First-principles data

Formula & Symmetry & Functional & Remark & Result \\
\hline
orthorhombic AgRu$_{2}$Al$_{3}$In & Amm2 & r2SCAN & - & density of states N(E) averaged over approximately E$_{F}$ ± 0.4 eV 0.369 states/eV per atom \\
TiSnPtS6 & P3m1 & LDA & doubtful: it includes the strain energy of another functional's geometry & formation energy per atom -0.81 eV/atom \\
monoclinic Cd$_{5}$HgO$_{6}$ & C2/m & r2SCAN & - & smallest first-neighbour distance of cadmium 2.309 Å; distance from Cd to its farthest first-shell neighbor 2.391 Å \\
CaPb2Te3 & Immm & HSE06 & - & volume per atom 34.1 Å3/atom \\